Calculated properties

Formula; Case; Functional; Remark; A_iso(¹¹⁵In) [MHz]; ¹¹⁵In dipolar hyperfine coupling T (A∥ = A_iso + 2T) [MHz]
InP; point defect Ga_{P}, charge 0, spin 1, about C3v symmetry, nucleus: In with 4 P at 2.55 to 2.56 Å, 6.55 Å from the atom with the most spin, mean of 3 alike; HSE06; "the ground state is unsure; the isotropic part lacks core polarization"; 11.3; 2.08
bixbyite In₂O₃; point defect As_{O}, charge +2, spin 1/2, about C1 symmetry, nucleus: In with 5 O at 2.08 to 2.22 Å and 1 As at 2.70 Å, 2.7 Å from the atom with the most spin; HSE06; "this charge is never the stable one; the isotropic part lacks core polarization"; 36.9; 14.9